{"compound": "Sm₃InS", "space_group": "Pnma", "method": "r²SCAN+rVV10", "remark": "4f moments left out; the magnetic order is undecided", "magnetic moment per atom [μB per atom]": 0.2}
{"compound": "Na₂W₂O₅N", "space_group": "P4/mmm", "method": "r²SCAN", "magnetic moment per atom [μB per atom]": 0.0}
{"compound": "HXeF", "space_group": "R3m", "method": "r²SCAN+rVV10", "magnetic moment per atom [μB per atom]": 0.0}
{"compound": "ZnRu₂Te₅", "space_group": "Imm2", "method": "r²SCAN+rVV10", "magnetic moment per atom [μB per atom]": 0.0}
{"compound": "Sr₂CoSbO₆", "space_group": "P1̄", "method": "r²SCAN+U", "magnetic moment per atom [μB per atom]": 0.0}
{"compound": "ordered Ge₀.₈Si₀.₂Te", "space_group": "R3m", "method": "r²SCAN+rVV10", "magnetic moment per atom [μB per atom]": 0.0}
{"compound": "MgPd₃O₇", "space_group": "R3̄", "method": "r²SCAN+rVV10", "magnetic moment per atom [μB per atom]": 0.0}
{"compound": "(H3O)NO3", "space_group": "R3c", "method": "r²SCAN+rVV10", "magnetic moment per atom [μB per atom]": 0.0}
{"compound": "Sc3ZnB4", "space_group": "P-6m2", "method": "r²SCAN", "magnetic moment per atom [μB per atom]": 0.0}
{"compound": "CdCrTe₂", "space_group": "I4̄2d", "method": "r²SCAN", "magnetic moment per atom [μB per atom]": 1.0}
{"compound": "Pr2CdSn4", "space_group": "Pnma", "method": "r²SCAN", "remark": "4f moments left out", "magnetic moment per atom [μB per atom]": 0.0}
{"compound": "PaTa₂B₃O₁₂", "space_group": "P1̄", "method": "r²SCAN", "magnetic moment per atom [μB per atom]": 0.0}
{"compound": "Sr₃LaTi₄N₈", "space_group": "Pmm2", "method": "r²SCAN", "magnetic moment per atom [μB per atom]": 0.0}
{"compound": "LiPtSb", "space_group": "P6₃/mmc", "method": "r²SCAN", "magnetic moment per atom [μB per atom]": 0.0}
{"compound": "BeZnAs₂", "space_group": "Pca2₁", "method": "HSEsol", "magnetic moment per atom [μB per atom]": 0.0}
{"compound": "ZnCN₂", "space_group": "I4̄m2", "method": "r²SCAN+rVV10", "magnetic moment per atom [μB per atom]": 0.0}
{"compound": "Pt₃Si₄", "space_group": "Pnma", "method": "r²SCAN", "magnetic moment per atom [μB per atom]": 0.0}
{"compound": "RbSiAsTe", "space_group": "P6₃mc", "method": "r²SCAN", "magnetic moment per atom [μB per atom]": 0.0}
{"compound": "RbInSn₃Ge₂", "space_group": "Pc", "method": "r²SCAN", "magnetic moment per atom [μB per atom]": 0.0}
{"compound": "MgPt₂Be₂", "space_group": "P4₂/mnm", "method": "GGA-PBEsol", "magnetic moment per atom [μB per atom]": 0.0}
{"compound": "ordered Hg₀.₅Cd₀.₅As₂", "space_group": "Pc", "method": "r²SCAN+rVV10", "magnetic moment per atom [μB per atom]": 0.0}
{"compound": "La₃Ni", "space_group": "Pnma", "method": "GGA-PBEsol", "magnetic moment per atom [μB per atom]": 0.0}
{"compound": "LaRhC₂", "space_group": "P4₁", "method": "r²SCAN+rVV10", "magnetic moment per atom [μB per atom]": 0.0}
{"compound": "ordered GaAs₀.₇₅P₀.₂₅", "space_group": "P4̄3m", "method": "r²SCAN", "magnetic moment per atom [μB per atom]": 0.0}
{"compound": "LiBeP", "space_group": "F4̄3m", "method": "r²SCAN+rVV10", "magnetic moment per atom [μB per atom]": 0.0}
{"compound": "CoNiPtSi₆", "space_group": "Imm2", "method": "r²SCAN", "magnetic moment per atom [μB per atom]": 0.0}
{"compound": "K₂FeO₃", "space_group": "Cmcm", "method": "r²SCAN+U", "magnetic moment per atom [μB per atom]": 0.0}
{"compound": "K₃TmO₃", "space_group": "C2/m", "method": "HSE", "remark": "4f moments left out", "magnetic moment per atom [μB per atom]": 0.0}
{"compound": "K2LiVO4", "space_group": "P21/c", "method": "r²SCAN", "magnetic moment per atom [μB per atom]": 0.0}
{"compound": "BiGaGe₂Te₆", "space_group": "R3", "method": "r²SCAN+rVV10", "magnetic moment per atom [μB per atom]": 0.0}
{"compound": "Cu₂MgZrO₄", "space_group": "P2/m", "method": "r²SCAN", "magnetic moment per atom [μB per atom]": 0.0}
{"compound": "RhSnSbO₆", "space_group": "Cmmm", "method": "r²SCAN", "magnetic moment per atom [μB per atom]": 0.0}